Calculated properties

Pt₄MgGa₅ [Cm, no. 8], -1% uniaxial strain along [001] by GGA-PBEsol => average volume per atom 16.4 Å3/atom
TaFePt₂ [I4/mmm, no. 139], spins parallel by TM => average volume per atom 14.6 Å3/atom
Fe₂Pd₅ [Immm, no. 71] by MACE-MPA-0 (machine-learned potential) => average volume per atom 14.7 Å3/atom
HfNiGe [Pnma, no. 62] by r²SCAN => average volume per atom 15.1 Å3/atom